GeSiC (space group P3m1) (at 9 GPa) was studied in PBEsol, where its density of states within about 0.2 eV of the Fermi level equals 0.249 states/eV per atom. TaHfB4 (space group No. 71) was studied in optB86b-vdW, where its calculated band gap equals 0.00 eV. GaPS2Se2 (space group No. 1) was studied in HISS, where its calculated band gap equals 3.28 eV. antiperovskite InEr3C was studied in HISS (remark: not the ground state), where its net moment equals 1.81 μB per atom.